{"compound": "CdKCsH4", "space_group": "Cmcm", "method": "r²SCAN + spin-orbit coupling", "hole-band spin splitting [meV]": 0.00, "linear-in-k valence-band spin-splitting parameter [eV Å]": 0.00, "CB spin splitting [meV]": 0.00, "SOC-induced spin-splitting parameter α (conduction band) [eV Å]": 0.00}
{"compound": "Zr4BaN6", "space_group": "Cmcm", "method": "r²SCAN + spin-orbit coupling", "hole-band spin splitting [meV]": 0.00, "linear-in-k valence-band spin-splitting parameter [eV Å]": 0.00, "CB spin splitting [meV]": 0.00, "SOC-induced spin-splitting parameter α (conduction band) [eV Å]": 0.00}